DFT results

yttrium orthoniobate (YNbO4) (space group #115) by PBEsol (remark: doubtful) → electron band mass 0.60 m0
SnSiO4 (space group #9), uniaxially strained by +2.4% along [010], zero transverse strain by LAK → electron band mass 0.50 m0
lanthanum scandium oxide (LaScO3) (space group #156), pressurized to 2 GPa by PBEsol → electron band mass 1.02 m0
sodium lanthanum zirconium oxide (NaLaZr2O6) (space group #123), pressurized to 12 GPa by PBE (remark: doubtful) → electron band mass 0.60 m0
tungsten molybdenum sulfide (WMo3S8) (space group #25) by rSCAN (remark: doubtful) → electron band mass 0.71 m0
Mg2ZnCl6 (space group C2/m) by PBE+D3(BJ) → electron band mass 0.54 m0
Mg2PBr (space group #187), +3% shear deformation between [1-100] and [11-20] by PBEsol (remark: doubtful: differences from other cells or methods may come from unequal k-meshes, smearings or other settings) → electron band mass 0.23 m0
scandium indium nitride (Sc5InN6) (space group #10), under biaxial strain of +2.4% in the (001) plane, other dimensions fixed by PBEsol → electron band mass 0.27 m0